GGA-PBEsol run on Pd [Fm-3m] finished: DOS within ~0.2 eV of EF = 2.138 states/eV per atom, mean Fermi speed = 2.965 10⁵ m/s, GH = 51.56 GPa, polycrystalline Young's modulus (Hill) = 142.8 GPa, elastic tensor component C11 = 245.2 GPa, elastic tensor component C12 = 186.1 GPa [measured: shear modulus 44.1 GPa (polycrystal, 293 K), Young's modulus 121 GPa (isotropic mean value), C11 227 GPa (cubic, single crystal, 298 K, adiabatic), C12 176.04 GPa (single crystal, 300 K)]
GGA-PBEsol run on B2 ruthenium aluminide, under biaxial strain of -0.5% in the (111) plane finished: DOS within ~0.2 eV of EF = 0.782 states/eV per atom, mean Fermi speed = 5.636 10⁵ m/s, strain energy per atom = 0.981 meV per atom, average in-plane normal stress (+ tensile, − compressive) = -2.268 GPa
GGA-PBEsol run on NiCu3Al3 [Cm], -2.25% uniaxial strain along [010], other dimensions held finished: DOS within ~0.2 eV of EF = 0.242 states/eV per atom, strain energy per atom = 3.638 meV per atom, uniaxial stress (tension positive) = -3.921 GPa
rSCAN run on HfZrSn₂Te₈ (hafnium zirconium tin telluride), isolated sheet finished: DOS within ~0.2 eV of EF = 0.269 states/eV per atom
PBE+D3(BJ) run on 1T-titanium diselenide [P-3m1], under biaxial strain of -2.4% in the (0001) plane finished: DOS within ~0.2 eV of EF = 0.334 states/eV per atom, mean Fermi speed = 4.641 10⁵ m/s, strain energy per atom = 10.71 meV per atom, average in-plane normal stress (+ tensile, − compressive) = -3.382 GPa
BLYP run on PtPdSi2 [Pmn21], -3% biaxial strain in the (001) plane, other dimensions held finished: DOS within ~0.2 eV of EF = 0.271 states/eV per atom
r²SCAN run on Hf2Zr3N5 [R-3m] finished: DOS within ~0.2 eV of EF = 0.327 states/eV per atom
GGA-PBEsol run on NiAs-type IrSn [P63/mmc], +4.5% uniaxial strain along [1-100] finished: DOS within ~0.2 eV of EF = 0.451 states/eV per atom, mean Fermi speed = 6.788 10⁵ m/s